Relaxed structures from a DFT study of interstitial H at the (011) twin boundary in monoclinic HfO2

They can include metastable forms and reference structures, such as a clean host or a free molecule. Learned potentials proposed many of the starting structures, and made any amorphous part.

A periodic cell (HHf108O216, charge +1), relaxed in r2SCAN:
325
Lattice="9.3556 -7.3571 0 5.9847 7.3571 0 -0.0218 0.1695 32.8333" pbc="T T T"
O 9.625 -6.733 0.249
O 5.383 0.625 0.249
O 10.496 0.624 0.249
O 5.931 -1.956 1.136
O 11.044 -1.956 1.137
O 6.802 5.402 1.137
Hf 8.999 -5.002 1.496
O 8.309 -2.893 1.476
O 3.012 0.949 1.454
O 8.125 0.948 1.454
O 13.239 0.948 1.454
Hf 4.756 2.356 1.497
Hf 9.87 2.356 1.496
O 4.067 4.465 1.476
O 9.18 4.464 1.476
Hf 4.307 -0.867 1.678
Hf 9.42 -0.867 1.679
Hf 14.534 -0.867 1.679
O 10.73 -4.423 2.339
O 6.489 2.934 2.338
O 11.602 2.934 2.338
O 9.534 -6.73 2.716
O 5.292 0.627 2.716
O 10.405 0.627 2.716
Hf 6.762 -2.785 2.986
Hf 11.876 -2.785 2.987
Hf 7.633 4.572 2.986
O 2.688 -0.859 3.226
O 7.802 -0.86 3.226
O 12.915 -0.86 3.226
O 7.899 -4.642 3.391
Hf 2.044 1.173 3.374
Hf 7.158 1.173 3.374
Hf 12.272 1.173 3.373
O 3.657 2.716 3.391
O 8.771 2.716 3.39
O 4.987 -1.901 3.495
O 10.1 -1.9 3.497
O 5.858 5.457 3.497
O 10.327 -5.42 4.941
O 6.086 1.938 4.941
O 11.199 1.936 4.941
O 7.396 -2.726 5.02
O 12.509 -2.725 5.021
O 8.267 4.633 5.02
Hf 3.885 -1.232 5.078
Hf 8.997 -1.233 5.08
Hf 14.111 -1.233 5.08
O 3.218 0.805 5.175
O 8.332 0.804 5.176
O 13.445 0.804 5.176
Hf 8.537 -4.595 5.441
Hf 4.295 2.762 5.441
Hf 9.409 2.763 5.44
O 5.627 -0.644 5.99
O 10.738 -0.644 5.994
O 6.497 6.714 5.992
O 4.567 -2.999 6.059
O 9.68 -2.999 6.062
O 5.438 4.359 6.062
Hf 1.648 0.929 6.683
Hf 6.761 0.928 6.682
Hf 11.875 0.928 6.682
O 6.972 -4.489 6.94
Hf 6.334 -2.444 6.942
Hf 11.447 -2.443 6.944
O 2.73 2.87 6.94
O 7.843 2.869 6.937
Hf 7.206 4.915 6.941
O 2.789 -0.954 7.061
O 7.901 -0.956 7.065
O 13.015 -0.955 7.066
O 4.999 1.81 7.248
O 10.115 1.814 7.248
O 9.242 -5.544 7.251
O 5.197 -1.8 8.526
O 10.31 -1.802 8.532
O 6.069 5.56 8.529
O 2.291 0.973 8.716
O 7.411 0.975 8.715
O 12.519 0.971 8.719
Hf 8.103 -4.903 8.814
O 7.469 -2.858 8.838
O 12.58 -2.855 8.838
Hf 3.861 2.456 8.815
Hf 8.974 2.458 8.811
O 8.34 4.503 8.831
Hf 3.433 -0.914 9.077
Hf 8.548 -0.917 9.079
Hf 13.661 -0.921 9.082
O 9.866 -4.346 9.72
O 5.632 3.012 9.708
O 10.742 3.01 9.714
O 8.808 -6.702 9.79
O 4.57 0.657 9.785
O 9.687 0.657 9.783
Hf 5.898 -2.75 10.314
Hf 11.011 -2.756 10.321
Hf 6.773 4.608 10.315
O 1.868 -0.789 10.598
O 6.977 -0.788 10.591
O 12.095 -0.787 10.612
Hf 1.195 1.245 10.682
Hf 6.315 1.248 10.674
Hf 11.43 1.243 10.668
O 7.038 -4.62 10.765
O 4.111 -1.927 10.832
O 9.225 -1.922 10.844
O 2.802 2.737 10.754
O 7.919 2.748 10.755
O 4.979 5.42 10.836
O 9.452 -5.436 12.291
O 5.218 1.924 12.28
O 10.329 1.904 12.282
O 6.542 -2.685 12.374
O 11.647 -2.716 12.382
Hf 3.051 -1.155 12.385
Hf 8.131 -1.164 12.383
Hf 13.268 -1.168 12.396
O 7.424 4.661 12.379
O 2.398 0.876 12.548
O 7.518 0.878 12.539
O 12.62 0.872 12.589
Hf 7.667 -4.55 12.781
Hf 3.435 2.796 12.776
Hf 8.552 2.804 12.772
O 4.919 -0.603 13.044
O 5.786 6.749 13.031
O 10.004 -0.635 13.07
O 4.591 4.433 13.44
O 9.701 4.444 13.442
O 8.808 -2.925 13.461
Hf 10.965 0.851 14.046
Hf 0.784 0.87 14.07
Hf 5.886 0.894 14.076
Hf 6.34 5.007 14.238
O 11.24 -4.455 14.299
O 6.199 -4.361 14.346
Hf 10.564 -2.367 14.265
Hf 5.451 -2.324 14.272
O 12.281 -1.016 14.312
O 2.074 -0.928 14.316
O 7.198 -0.906 14.325
O 7.024 2.906 14.296
O 4.262 1.971 14.638
O 9.404 1.987 14.647
O 8.503 -5.413 14.662
H 13.228 0.984 15.257
O 4.793 -0.594 15.515
O 5.649 6.68 15.488
O 9.957 -0.568 15.567
O 12.46 0.917 15.902
Hf 7.538 -4.38 16.108
O 11.653 -2.732 16.11
O 6.564 -2.577 16.111
Hf 13.173 -1.205 16.147
Hf 2.934 -1.046 16.143
Hf 3.13 2.712 16.088
Hf 8.278 2.781 16.077
O 7.428 4.676 16.081
Hf 8.051 -0.951 16.151
O 1.906 0.944 16.18
O 7.059 0.97 16.189
O 3.941 -2.911 16.336
O 9.059 -2.886 16.318
O 4.811 4.361 16.365
O 8.551 -5.381 17.558
O 4.263 1.907 17.569
O 9.399 1.948 17.567
O 6.15 -4.544 17.875
Hf 5.348 -2.533 17.856
Hf 10.483 -2.524 17.877
O 1.783 -1.032 17.919
O 6.902 -1.005 17.937
O 12.001 -0.959 17.872
Hf 6.238 4.811 17.855
O 11.237 -4.508 17.992
O 7.004 2.851 17.976
Hf 0.799 0.874 18.091
Hf 5.91 0.876 18.095
Hf 10.96 0.884 18.201
O 4.408 -0.719 18.307
O 9.522 -0.702 18.341
O 14.627 -0.715 18.28
O 8.879 -3.087 19.056
O 4.646 4.268 19.078
O 9.766 4.25 19.083
Hf 7.674 -4.67 19.423
Hf 3.437 2.691 19.432
Hf 8.516 2.714 19.446
O 2.319 0.8 19.643
Hf 2.95 -1.249 19.749
Hf 13.191 -1.241 19.743
O 7.441 0.812 19.652
O 12.541 0.816 19.662
O 6.488 -2.722 19.821
O 11.608 -2.652 19.816
Hf 8.043 -1.253 19.757
O 7.372 4.659 19.839
O 9.294 -5.833 19.943
O 5.067 1.531 19.942
O 10.163 1.514 19.96
O 4.25 -1.594 21.264
O 9.357 -1.596 21.264
O 5.124 5.774 21.258
O 7.005 -4.65 21.443
O 2.752 2.717 21.426
O 7.87 2.708 21.447
Hf 1.187 1.244 21.54
Hf 6.299 1.242 21.546
O 1.863 -0.778 21.631
O 6.968 -0.786 21.626
O 12.095 -0.777 21.636
Hf 11.432 1.242 21.578
Hf 5.857 -2.737 21.858
Hf 10.975 -2.725 21.854
Hf 6.731 4.626 21.863
O 9.735 -4.278 22.249
O 5.487 3.078 22.247
O 10.6 3.073 22.25
O 4.656 0.704 22.649
O 8.9 -6.653 22.653
O 9.774 0.701 22.66
Hf 8.541 -0.85 23.098
Hf 3.429 -0.847 23.097
Hf 13.66 -0.847 23.101
O 7.436 -2.801 23.31
O 12.551 -2.802 23.308
O 8.307 4.554 23.312
Hf 8.108 -4.824 23.405
Hf 3.858 2.53 23.404
Hf 8.97 2.526 23.409
O 2.295 1.075 23.494
O 7.407 1.067 23.496
O 12.522 1.075 23.499
O 5.067 -1.954 23.669
O 10.184 -1.95 23.667
O 5.939 5.406 23.67
O 9.353 -5.22 24.946
O 5.108 2.136 24.943
O 10.224 2.138 24.946
O 2.762 -0.878 25.112
O 7.875 -0.881 25.114
O 12.989 -0.877 25.113
Hf 6.314 -2.342 25.234
Hf 11.429 -2.341 25.234
Hf 7.188 5.016 25.236
O 6.985 -4.368 25.309
O 2.741 2.99 25.308
O 7.854 2.987 25.308
Hf 1.631 1.03 25.535
Hf 6.741 1.028 25.536
Hf 11.856 1.03 25.541
O 5.51 -0.517 25.963
O 10.625 -0.516 25.964
O 6.383 6.841 25.963
O 4.682 -2.89 26.371
O 9.796 -2.889 26.368
O 5.554 4.467 26.369
Hf 8.556 -4.439 26.776
Hf 4.312 2.917 26.774
Hf 9.426 2.917 26.776
O 3.2 0.96 26.986
O 8.312 0.96 26.986
O 13.426 0.96 26.988
Hf 3.875 -1.055 27.099
Hf 8.988 -1.055 27.099
Hf 14.102 -1.055 27.1
O 7.415 -2.509 27.177
O 12.528 -2.508 27.175
O 8.285 4.848 27.175
O 10.17 -5.581 27.351
O 5.927 1.776 27.351
O 11.04 1.776 27.353
O 5.115 -1.341 28.678
O 10.228 -1.341 28.678
O 5.986 6.016 28.678
O 7.911 -4.476 28.774
O 3.668 2.882 28.772
O 8.782 2.881 28.773
Hf 2.113 1.436 28.884
Hf 7.226 1.435 28.884
Hf 12.341 1.436 28.886
O 2.742 -0.617 28.983
O 7.855 -0.617 28.984
O 12.969 -0.617 28.984
Hf 6.742 -2.51 29.196
Hf 11.856 -2.51 29.195
Hf 7.613 4.846 29.196
O 5.524 -4.078 29.546
O 10.637 -4.078 29.546
O 6.395 3.279 29.545
O 0.666 0.897 30.327
O 5.779 0.897 30.326
O 10.893 0.897 30.328
Hf 4.266 -0.686 30.546
Hf 9.38 -0.686 30.546
Hf 14.493 -0.686 30.546
O 8.292 -2.665 30.645
O 4.049 4.691 30.645
O 9.163 4.691 30.645
O 3.288 1.217 30.699
O 8.401 1.217 30.699
O 13.515 1.217 30.7
Hf 9.069 -4.631 30.785
Hf 4.827 2.726 30.784
Hf 9.94 2.726 30.785
O 5.897 -1.755 31.057
O 11.011 -1.755 31.056
O 6.768 5.602 31.056
O 10.46 -4.261 32.303
O 6.218 3.096 32.303
O 11.331 3.096 32.303
O 3.133 -0.77 32.435
O 8.247 -0.77 32.436
O 13.36 -0.77 32.436
O 7.84 -4.487 32.527
Hf 7.036 -2.568 32.534
Hf 12.149 -2.568 32.534
Hf 2.124 1.229 32.464
Hf 7.237 1.229 32.464
Hf 12.35 1.229 32.464
O 3.598 2.87 32.527
O 8.711 2.87 32.527
Hf 7.907 4.789 32.534

A periodic cell (HHf108O216, charge +1), relaxed in r2SCAN:
325
Lattice="9.3556 -7.3571 0 5.9847 7.3571 0 -0.0218 0.1695 32.8333" pbc="T T T"
O 6.629 -4.236 0.2
O 11.742 -4.236 0.201
O 7.5 3.121 0.2
O 4.426 -0.74 0.322
O 9.539 -0.74 0.322
O 14.653 -0.74 0.323
Hf 3.417 1.258 0.349
Hf 8.53 1.258 0.349
Hf 13.643 1.258 0.348
O 9.127 -4.457 0.41
Hf 8.332 -2.535 0.419
O 4.885 2.9 0.411
O 9.998 2.9 0.41
Hf 4.09 4.822 0.42
Hf 9.203 4.822 0.419
O 1.541 0.818 0.967
O 6.654 0.819 0.968
O 11.768 0.818 0.967
O 7.207 -1.756 1.858
O 12.32 -1.756 1.858
O 8.077 5.601 1.858
O 8.529 -6.207 2.171
Hf 10.277 -4.801 2.207
O 4.471 -2.693 2.194
O 9.585 -2.693 2.194
O 4.286 1.15 2.172
O 9.4 1.151 2.171
Hf 6.035 2.556 2.208
Hf 11.149 2.557 2.207
O 5.343 4.664 2.195
Hf 5.583 -0.665 2.396
Hf 10.697 -0.664 2.397
Hf 6.454 6.692 2.397
O 6.892 -4.221 3.06
O 2.649 3.137 3.062
O 7.762 3.136 3.062
O 1.455 0.83 3.432
O 6.569 0.83 3.433
O 11.683 0.831 3.432
Hf 8.039 -2.585 3.705
Hf 13.152 -2.585 3.704
Hf 8.911 4.772 3.705
O 3.965 -0.658 3.946
O 9.079 -0.658 3.945
O 14.193 -0.657 3.946
O 9.176 -4.441 4.111
Hf 3.321 1.374 4.092
Hf 8.435 1.375 4.091
Hf 13.55 1.375 4.09
O 4.933 2.917 4.111
O 10.047 2.917 4.11
O 6.265 -1.697 4.216
O 11.379 -1.694 4.217
O 7.137 5.661 4.218
O 3.56 -2.524 5.742
O 8.674 -2.523 5.741
O 2.246 2.131 5.662
O 7.363 2.133 5.661
O 12.477 2.135 5.66
O 4.431 4.834 5.741
Hf 5.163 -1.033 5.797
Hf 10.274 -1.033 5.798
Hf 6.033 6.324 5.799
O 8.739 -6.352 5.9
O 4.496 1.004 5.897
O 9.611 1.004 5.898
Hf 9.815 -4.393 6.16
Hf 5.573 2.962 6.158
Hf 10.687 2.966 6.158
O 1.785 -0.443 6.724
O 6.904 -0.444 6.717
O 12.012 -0.442 6.724
O 5.85 -2.797 6.775
O 10.963 -2.799 6.771
O 6.717 4.557 6.777
Hf 2.927 1.127 7.402
Hf 8.041 1.126 7.401
Hf 13.153 1.129 7.4
O 8.253 -4.284 7.665
Hf 7.614 -2.243 7.667
Hf 12.726 -2.245 7.661
O 4.011 3.069 7.658
O 9.121 3.068 7.659
Hf 8.482 5.112 7.665
O 4.065 -0.758 7.785
O 9.18 -0.758 7.792
O 14.291 -0.758 7.789
O 10.53 -5.33 7.975
O 6.283 2.014 7.967
O 11.401 2.031 7.966
O 6.475 -1.614 9.252
O 11.574 -1.631 9.253
O 7.339 5.741 9.255
O 3.572 1.172 9.438
O 8.685 1.168 9.441
O 13.8 1.171 9.436
Hf 9.383 -4.706 9.534
Hf 5.145 2.649 9.53
Hf 10.254 2.656 9.528
O 3.631 -2.659 9.561
O 8.757 -2.659 9.58
O 4.503 4.697 9.558
Hf 4.712 -0.721 9.799
Hf 9.826 -0.715 9.812
Hf 5.585 6.633 9.803
O 6.904 3.204 10.444
O 6.025 -4.144 10.457
O 11.127 -4.138 10.476
O 0.739 0.848 10.492
O 5.855 0.85 10.496
O 10.981 0.858 10.459
Hf 7.177 -2.555 11.049
Hf 12.294 -2.558 11.027
Hf 8.046 4.796 11.044
O 3.139 -0.603 11.316
O 8.26 -0.607 11.326
O 13.371 -0.595 11.332
Hf 2.479 1.431 11.4
Hf 7.601 1.428 11.391
Hf 12.711 1.435 11.378
O 8.314 -4.433 11.487
O 4.082 2.929 11.474
O 9.192 2.925 11.477
O 5.398 -1.712 11.556
O 10.57 -1.628 11.614
O 6.251 5.622 11.568
O 10.716 -5.301 13.002
O 11.564 1.998 12.993
O 6.499 2.094 12.998
O 7.819 -2.51 13.121
O 12.931 -2.519 13.099
Hf 4.313 -0.981 13.11
Hf 9.396 -1.005 13.147
O 8.685 4.846 13.109
Hf 5.191 6.379 13.13
O 8.779 1.044 13.287
O 13.887 1.046 13.292
O 3.681 1.055 13.261
Hf 8.952 -4.387 13.5
Hf 4.739 2.956 13.479
Hf 9.81 2.987 13.502
O 1.068 -0.445 13.779
O 6.17 -0.435 13.817
O 10.122 -2.799 14.095
O 5.005 -2.748 14.113
O 11.146 -0.477 14.151
O 5.835 4.629 14.185
Hf 2.048 1.051 14.806
Hf 7.167 1.067 14.813
Hf 12.286 1.127 14.799
Hf 11.881 -2.317 14.93
O 7.383 -4.268 15.016
Hf 6.683 -2.155 15.047
O 3.177 3.042 14.995
O 8.269 3.11 15.017
Hf 7.595 5.196 15.009
O 8.432 -0.764 15.073
O 3.366 -0.75 15.052
O 13.488 -0.747 15.089
O 10.659 2.235 15.339
O 9.807 -5.173 15.374
O 5.549 2.15 15.356
O 0.994 -0.41 16.222
O 6.117 -0.408 16.285
O 11.219 0.208 16.719
Hf 8.59 -4.509 16.796
O 7.938 -2.526 16.849
O 13.011 -2.522 16.793
H 11.752 -0.589 16.779
Hf 4.444 2.923 16.805
Hf 9.527 2.962 16.795
O 8.759 4.877 16.827
O 10.573 -2.321 16.857
Hf 14.491 -0.89 16.88
Hf 4.219 -0.828 16.885
Hf 9.228 -0.787 16.899
O 3.224 1.149 16.905
O 13.536 1.122 16.907
O 8.317 1.181 16.889
O 5.294 -2.703 16.969
O 6.165 4.628 17.012
O 9.852 -5.124 18.239
O 5.551 2.147 18.29
O 10.63 2.213 18.314
Hf 11.766 -2.363 18.617
Hf 6.625 -2.346 18.564
O 3.04 -0.817 18.643
O 8.155 -0.806 18.632
O 13.259 -0.85 18.598
Hf 7.513 5.016 18.578
O 7.366 -4.33 18.684
O 3.164 3.047 18.698
O 8.242 3.049 18.705
Hf 2.067 1.083 18.802
Hf 7.172 1.094 18.829
Hf 12.223 1.067 18.771
O 6.51 6.861 18.948
O 5.668 -0.506 19.009
O 10.836 -0.522 19.171
O 10.117 -2.886 19.711
O 5.032 -2.869 19.76
O 5.906 4.479 19.768
Hf 8.914 -4.467 20.136
Hf 4.705 2.903 20.168
Hf 9.804 2.918 20.162
O 13.805 0.996 20.324
O 3.586 1.015 20.352
O 8.7 1.006 20.369
O 7.76 -2.497 20.548
Hf 4.22 -1.036 20.467
Hf 9.33 -1.047 20.49
Hf 5.078 6.324 20.452
O 10.557 -5.63 20.642
O 12.883 -2.491 20.565
O 8.642 4.872 20.561
O 6.327 1.733 20.668
O 11.444 1.764 20.653
O 5.513 -1.396 21.98
O 10.606 -1.439 21.998
O 6.381 5.973 21.964
O 8.264 -4.46 22.143
Hf 12.67 1.441 22.24
O 4.021 2.903 22.161
O 9.131 2.91 22.17
O 3.129 -0.57 22.346
O 13.348 -0.574 22.339
Hf 2.444 1.443 22.252
Hf 7.571 1.444 22.271
O 8.238 -0.577 22.359
Hf 7.124 -2.536 22.575
Hf 12.243 -2.537 22.588
Hf 7.992 4.831 22.578
O 5.886 -4.083 22.974
O 10.998 -4.086 22.969
O 6.749 3.281 22.968
O 0.806 0.902 23.362
O 5.923 0.903 23.371
O 11.026 0.898 23.351
Hf 9.807 -0.652 23.823
Hf 4.693 -0.645 23.815
Hf 5.558 6.714 23.808
O 3.586 -2.6 24.028
O 8.699 -2.609 24.028
O 4.464 4.756 24.03
Hf 9.363 -4.634 24.119
Hf 5.124 2.725 24.125
Hf 10.237 2.728 24.121
O 3.558 1.271 24.216
O 8.674 1.269 24.222
O 13.785 1.268 24.214
O 6.334 -1.748 24.388
O 11.453 -1.746 24.394
O 7.204 5.618 24.384
O 10.613 -5.026 25.662
O 6.374 2.332 25.665
O 11.484 2.325 25.663
O 4.029 -0.68 25.833
O 9.142 -0.685 25.835
O 14.257 -0.679 25.831
Hf 8.451 5.217 25.949
O 8.246 -4.172 26.027
Hf 7.578 -2.145 25.951
Hf 12.698 -2.141 25.957
O 4.007 3.188 26.027
O 9.12 3.189 26.026
Hf 2.896 1.229 26.252
Hf 8.009 1.228 26.256
Hf 13.124 1.228 26.252
O 1.667 -0.318 26.686
O 6.78 -0.319 26.686
O 11.894 -0.318 26.69
O 5.946 -2.692 27.085
O 11.062 -2.692 27.088
O 6.818 4.667 27.083
Hf 9.821 -4.242 27.491
Hf 5.58 3.116 27.493
Hf 10.692 3.114 27.491
O 8.709 -6.199 27.706
O 4.466 1.159 27.705
O 9.579 1.158 27.706
Hf 5.14 -0.857 27.816
Hf 10.255 -0.858 27.818
Hf 6.014 6.502 27.816
O 3.566 -2.311 27.894
O 8.681 -2.313 27.895
O 4.44 5.046 27.896
O 2.082 1.979 28.071
O 7.196 1.978 28.073
O 12.31 1.979 28.071
O 6.382 -1.146 29.397
O 11.496 -1.146 29.399
O 7.253 6.211 29.397
O 9.18 -4.278 29.493
O 4.938 3.08 29.493
O 10.051 3.08 29.492
Hf 7.624 -5.724 29.601
Hf 3.381 1.634 29.601
Hf 8.496 1.633 29.602
O 4.01 -0.419 29.702
O 9.123 -0.419 29.703
O 14.237 -0.419 29.703
Hf 8.012 -2.313 29.914
Hf 13.126 -2.312 29.915
Hf 8.883 5.045 29.913
O 6.796 -3.88 30.271
O 11.909 -3.88 30.272
O 7.667 3.477 30.271
O 1.934 1.095 31.046
O 7.048 1.095 31.047
O 12.162 1.095 31.046
Hf 5.537 -0.489 31.262
Hf 10.65 -0.488 31.263
Hf 6.408 6.869 31.262
O 8.799 -5.943 31.418
O 4.449 -2.466 31.364
O 9.562 -2.466 31.364
O 4.557 1.414 31.418
O 9.671 1.414 31.418
O 5.32 4.891 31.365
Hf 10.337 -4.433 31.502
Hf 6.095 2.924 31.502
Hf 11.208 2.925 31.502
O 7.166 -1.558 31.777
O 12.28 -1.558 31.778
O 8.038 5.8 31.777
